formula, space group, case, theory, remark, result
diamond cubic Si, Fd-3m, "Bi on Si's site next to interstitial N, charge 0, Cs symmetry, local vibrational mode: the 2nd highest of 3", r2SCAN, -, "harmonic wavenumber 680 cm-1; harmonic wavenumber (64-site cell, one k-point) 695 cm-1; harmonic wavenumber (¹⁵N in place of ¹⁴N at the defect's N) 665 cm-1; harmonic wavenumber (³⁰Si in place of ²⁸Si at a Si 1.74 Å from the defect's N) 675 cm-1"
amorphous SiO2 surface model (OH coverage = 4.1 nm⁻²), -, "band of the symmetric Si-O stretch of O bonded to C and Si (mixed with the skeletal bend at Si bonded to C and three O; Si-C stretch of CH2 bonded to C and Si; one mode per cell) at the reacting site after the step O-H* + Si(nPr)(OMe)3 → O-Si(nPr)(OMe)2* + MeOH, 1.5 nm² supercell", PBEsol, "such values missed their lab check in r2SCAN+rVV10; one small patch, and a learned potential made the glass; the product may have lower forms", harmonic wavenumber 778 cm-1